First-principles data

N on O's site next to a vacancy of O in β-Ga2O3 in C2/m (on the O site with 4 Ga neighbours at a mean 2.01 Å and the O site with 4 Ga neighbours at a mean 2.01 Å, net spin 1 μB at charge +2 and 0 μB at charge +1, in a metastable form at charge +2) was studied in DD-r2SCAN (remark: such values missed their lab check), where its vertical emission energy if radiative (electron capture at charge +2) equals 1.98 eV and its vertical photoionization energy (electron release from charge +1) equals 5.19 eV.